At the transition-state theory on optB88-vdW//r2SCAN+rVV10 level, the reaction Hf(OtBu)4 → C16H35HfO4* + H* (by C-H scission; Hf(OtBu)4 = tetrakis(tert-butoxo)hafnium) at a full inhibitor layer of 3-hexyne (bound by hexyne → C6H9* + ½ H2; 3.2 per nm²) on clean (0001) surface of ruthenium (supercell area 1.57 nm², p_gas = 10 Pa) (remark: not checked against measurements; an unconfirmed saddle; the inhibitors move aside, over an unknown barrier; with estimated vibrations) shows an Arrhenius activation energy at 250 °C, relative to the adsorbed state of 2.31 eV, a log10(k/s⁻¹) from the adsorbed state at 250 °C of -10.9, a log10 of the backward rate constant (s⁻¹) at 250 °C of 6.2 and a log10 of the reactive uptake coefficient at 250 °C of -20.2.